crystal; symmetry; theory; remark; result
NiBe5B; P4/mmm; r2SCAN; -; bulk modulus B 155 GPa
NaYO2; R-3m; PBE; -; magnetization M 0.00 μB per atom
CsZn2F5; P-62m; PBE; -; atomic volume 17.2 Å³ per atom
sodium lutetium sulfide (NaLuS2); R-3m; HSEsol; -; magnetization M 0.00 μB per atom
perovskite CdVO3; -; r2SCAN; the magnetic order is undecided; "max. atomic moment 0.84 μ_B; magnetisation μ_0M 0.22 T; absolute DOS spin polarization at E_F 100 %; energetic preference for ferromagnetism over the lowest-lying alternative ordering 1 meV per magnetic atom"
K2Li2TiSe4; I-42m; HSEsol; -; atomic volume 31.9 Å³ per atom
Mn2FeAuTe4; P2221; r2SCAN; -; magnetization M 0.00 μB per atom
Sr2Fe3As4; Ccce; r2SCAN; -; theoretical energy gap 0.00 eV